First-principles data

BuNH2 adsorbed on hydroxylated monoclinic ZrO2(-111), with 4.5 bridging OH per nm², associative (non-dissociative) adsorption at 0.75 nm⁻² | r²SCAN+rVV10 (remark: a bond of the surface opens) | d_min(N_ads-Zr_surf): 2.40 Å | closest H···O hydrogen-bonding contact, adsorbate N-H as donor: 1.89 Å | largest change in carbon-nitrogen bond length on adsorption: 0.017 Å | largest change in nitrogen-hydrogen bond length on adsorption: 0.017 Å